Computed values

1. monoclinic HfO2 [P21/c], Al on Hf's site next to W on Hf's site, charge -1, spin 1, about C1 symmetry, nucleus: Hf with 7 O at 2.03 to 2.26 Å, 3.57 Å from the atom with the most spin: PBEsol on HSE06 geometries (remark: hardly checked against measurements for such a metal; the isotropic part lacks core polarization) ¹⁷⁷Hf isotropic hyperfine parameter a_iso 5.75 MHz, ¹⁷⁷Hf anisotropic hyperfine parameter b (A∥ = a + 2b) 0.28 MHz